{"formula": "amorphous-phase InGaZnO4", "case": "O atom (bonded to 2 In, 1 Ga and 1 Zn; 3.20 Å from the defect) at an O vacancy holding one H (charge -1; as H on metal; the missing O was bonded to 2 In and 1 Zn; nearest metals In at 1.9 Å, Zn at 2.2 Å, In at 2.2 Å, Ga at 3.3 Å and Ga at 3.6 Å)", "xc": "r²SCAN", "remark": "not checked against measurements; a learned potential made the glass; it may ionize in a larger cell; metals trap two of the electrons, and in HSE06 such forms are almost never as stable as charge +1; includes a lasting rearrangement of the glass; without the cell's charged background, about 0.2 eV higher per unit of positive charge; with the core hole its sign may differ", "initial-state oxygen 1s core-electron binding energy minus its mean value in the film without defects [eV]": -0.37, "initial-state contribution to the O 1s binding energy shift, referenced to the same atom with no defect present [eV]": -0.30}